Computed values

## amorphous SiO2 with 4.1 OH per nm², (2,4-dimethylpentadienyl)(ethylcyclopentadienyl)ruthenium adsorbed on a full inhibitor layer of bis(dimethylamino)dimethylsilane (bound by SiMe2(NMe2)2 + H* → SiC4H12N* + C2H7N; 2.1 per nm²), 1.45 nm² cell, gas at 10 Pa
transition-state theory on ωB97M-V//r²SCAN+rVV10 results
remark: not checked against measurements; one patch of a glass that a learned potential made; the slab has a lower form; with estimated vibrations
log10 of the equilibrium fractional coverage by the intact molecule, ignoring reactions (250 °C): -6.9

## a-InGaZnO4 at a low density of 5.24 g/cm³, Zn atom (bonded to 3 O; 2.33 Å from the defect) at interstitial H (charge -1; as a hydroxyl; nearest metals Zn at 2.3 Å, Zn at 2.6 Å, In at 2.9 Å, In at 3.0 Å and In at 3.3 Å)
DFT (r2SCAN) results
remark: not checked against measurements; a learned potential made the glass; metals trap two of the electrons, and in HSE06 such forms are almost never as stable as charge +1; without the cell's charged background, about 0.2 eV higher per unit of positive charge; with the core hole its sign may differ
initial-state Zn 1s binding-energy shift (relative to its element's mean in the defect-free film): 0.78 eV
initial-state Zn 1s binding-energy shift (relative to the same atom without the defect): -0.03 eV

## polar orthorhombic Hf0.5Zr0.5O2 (space group 29) with cation-site Cr at 12.5% and compensating O vacancies on 3.12% of the O sublattice, stress-free, one quasi-random Hf14Zr14Cr4O62 cell
DFT (r2SCAN) results
remark: not checked against measurements
mean optical permittivity: 4.94

## gaseous In(CH2tBu)Cl2, name: dichloro(neopentyl)indium
B2GP-PLYP-D3(BJ)//ωB97X-D3(BJ) results
remark: not checked against measurements
vertical ionization energy: 10.00 eV
vertical electron affinity: 0.13 eV
adiabatic electron affinity: 1.55 eV
anion vertical detachment energy: 2.52 eV